AsLiSr (#62) was studied in r²SCAN, where its calculated smallest valence-to-conduction band separation at the same k-point equals 1.50 eV.
O19PbTa7 (#3) was studied in HSE06, where its calculated smallest valence-to-conduction band separation at the same k-point equals 2.16 eV.